Calculated properties

Calculations on GaMnSrP (space group P4/nmm) with r2SCAN+rVV10 yield a magnitude of e²qQ/h at the Mn site of 13.0 MHz, a highest Mn NQR frequency of 3.90 MHz, an EFG Vzz (Ga) of -1.85 ×10²¹ V/m², a Ga quadrupolar asymmetry parameter ηQ of 0.00, a magnitude of e²qQ/h at the Ga site of 7.65 MHz and a highest Ga NQR frequency of 3.83 MHz.

With r2SCAN, we obtain for half-Heusler SnPtU a density of states at the Fermi level of 0.31 per eV per atom.

With r2SCAN, we obtain for AcHgRb2F8 (space group P-1) a magnitude of ms(Hg) with SOC of 0.32 μ_B and a spin contribution to the total magnetic moment with SOC of 0.97 μB per formula unit.

Calculations on Pa3CeK3Se8 (space group R-3m) with r2SCAN+rVV10 yield a magnetic moment at the Ce site of 1.05 μ_B and a magnetic moment at the Pa site of 1.26 μ_B.

With HSE06, we obtain for TiThCeN4 (space group Cmcm) a theoretical direct band gap of 1.10 eV, a theoretical band gap with SOC of 1.04 eV and a theoretical SOC-corrected minimum direct gap of 1.04 eV.

With r2SCAN, we obtain for Sr3MgZn3 (space group Cmcm) a plasma frequency of 3.22 eV, a Fermi-surface rms average of vF of 4.10 ×10⁵ m/s, a ρ0λ product of 22.0 ×10⁻¹⁶ Ω m², a lowest plasma frequency ωp of 2.08 eV, a largest principal value of ωp of 3.84 eV and a resistivity scaling figure of merit ρλ for the best axis of 16.6 ×10⁻¹⁶ Ω m².

Calculations on xifengite (Fe5Si3) with r2SCAN yield a per-atom electron population of the occupied Fe(3d) states of 6.9, a DOS-weighted average of E − EF over occupied Fe 3d states of -2.57 eV, a per-atom electron population of the occupied Si(3p) states of 3.1 and a DOS-weighted average of E − EF over occupied Si 3p states of -4.75 eV.

Calculations on BiInBa2O (space group P2_1/m) with r2SCAN+rVV10 yield an average Bader volume per Ba atom of 30.3 Å^3, an average Bader volume per In atom of 34.1 Å^3, an average Bader volume per Bi atom of 51.2 Å^3 and an average Bader volume per O atom of 18.2 Å^3.

With r2SCAN+rVV10, we obtain for Fr4AgBr3 (space group Cmmm) a heat of formation of -1.4 eV per atom.

Calculations on Fe2Co6Ca3Sr5O24 (space group P1) with HSE06 yield a maximum absolute local magnetic moment on Fe (atomic-sphere integration) of 3.40 μ_B, a maximum absolute local magnetic moment on Co (atomic-sphere integration) of 2.73 μ_B and a maximum absolute local magnetic moment on O (atomic-sphere integration) of 0.22 μ_B.

With r2SCAN, we obtain for Cu3Au2Ga (space group Cmmm) a NN Cu–Ga separation of 2.58 Å and a NN Cu–Au separation of 2.64 Å.

With r2SCAN+rVV10 shifted to the HSE06 gap, we obtain for lithium chlorite (LiClO2) (space group P4_2/ncm) a refractive index in the long-wavelength limit of 1.66, a high-frequency dielectric constant of 2.77, an index of refraction n for 589 nm light of 1.68, a long-wavelength birefringence of 0.069, a birefringence at 589 nm of 0.074 and an Abbe coefficient of 46.